| compound | method | remark | bond dissociation energy at 0 K [eV] |
|---|---|---|---|
| splitting of a free AsO2Cl molecule into neutral AsOCl and O fragments | CCSD(T)//ωB97X-D3(BJ) | not checked against measurements | 2.89 |
| gas-phase dissociation Mo(NtBu)2H → Mo(NtBu)2 + H | r2SCAN-D4//ωB97X-D3(BJ) | not checked against measurements; a ground state's spin is unsure | 3.08 |
| symmetric cleavage of the isolated [CuF]2 dimer into two neutral CuF units | CCSD(T)//ωB97X-D3(BJ) | not checked against measurements | 1.97 |
| gas-phase dissociation WO2(NMe2) → WO2 + NMe2 | PBE0-D3(BJ)//ωB97X-D3(BJ) | not checked against measurements | 4.30 |